- N vacancy in a stack of monoclinic HfO2(010) between TiN(001) electrodes with 7.5 more O per nm², in the electrode's outer plane at interface 1, at a site bonded to 5 Ti, 9.4×10¹³ per cm²: GGA-PBEsol (remark: one site in one model; the defect moves or rebonds away from this site; includes a wider rearrangement of the stack; not checked against measurements) formation energy at the Fermi energy of the electrode, using the N2 molecule as the chemical potential reference -0.42 eV